Compound  Case  Theory  Remark  Result
grain-boundary B in fcc Ir, S11 (113)[1$\bar{1}$0] symmetric tilt boundary  solute on the Ir site 0.3 Å away from the interface plane, boundary area of 0.86 nm² per solute atom  r2SCAN meta-GGA  this method missed its lab check; the solute relaxes over 1 Å off that site  E$_{seg}$ vs. interstitial solute in bulk Ir (E$_{seg}$ < 0: segregation favored) -0.33 eV
H at the coincidence interface of Ir(111) with TiN(001)  one solute atom per 1.02 nm², matched at 16:11 surface cells, rotated by 4.3°, TiN strained by 3.6% and 0.3%  DFT (PBEsol)  not checked against measurements; an idealized interface, with no sites tried inside the TiN  segregation energy from interstitial solution in bulk iridium to the energetically most favourable site (negative if bound) -0.75 eV